{"compound": "bare TiSi2 (001) substrate (C54 phase)", "system": "O atom (bonded to C, and to Si and Ti of the surface; one of 2 alike) of intact adsorbed Mo(CO)6, coverage 0.64 per nm²", "method": "RPBE ΔSCF on r2SCAN+rVV10 geometries", "remark": "its lab check passed, but had no case like this; the thin slab distorts; the surface is metastable, as it has a lower form; at best metastable, as a reacted form is lower", "O 1s BE (vs. EF, one-point calibration to experiment) [eV]": 531.64}
{"compound": "single Ni adatom on the Mo(100) surface", "method": "RPBE", "remark": "the same calculation in r2SCAN+rVV10 missed its lab check on barriers", "adatom migration barrier for hopping in the most favorable direction [eV]": 1.048}
{"compound": "reactant complex of the gas-phase abstraction Rh(C2H4)2(acac) + O → Rh(CH3C(O)CHC(CH2)O)(C2H4)2 + OH", "system": "triplet; acac: acetylacetonate", "method": "PW6B95-D3(BJ)//ωB97X-D3(BJ)", "remark": "not checked against measurements", "298 K enthalpy referenced to the isolated reactants [kJ mol⁻¹]": -103.2}
{"compound": "CuInP2S6-type monolayer of AgScP2Se6", "system": "relaxed from a polar start, dipole pointing up", "method": "PBEsol", "remark": "not checked against measurements; it has no polar well", "a [Å]": 6.397, "geometric thickness (between the outermost planes of atomic centers) [Å]": 3.51, "ΔV (vacuum above minus vacuum below) [V]": 0.000}